Q: What does r2SCAN give for Mn<sub>3</sub>Co<sub>4</sub>Ge (I4/mmm)?
A: The magnitude of the spin polarization at the Fermi level is 91 % and the lowest energy among non-FM spin configurations, referenced to FM is 104.5 meV per magnetic atom.

Task: estimate the r2SCAN result for orthorhombic calcium ferrate(IV) (remark: the magnetic order is undecided).
Answer: magnitude of the spin polarization at the Fermi level 2 %